single Au adatom on a freestanding 1T-PtSe2 monolayer | HSE06 (remark: such sites, shapes and spins missed their lab check) | z(Au) − z(outer atomic plane), charge state q = 0 1.79 angstrom | Au Bader charge, charge state 0 0.02 e | net magnetic moment from spin at q = -1 0.0 μ_B | nearest-neighbour Au–Se distance in charge state -1 2.75 angstrom | z(Au) − z(outer atomic plane), charge state q = -1 1.80 angstrom | Au Bader charge, charge state -1 -0.17 e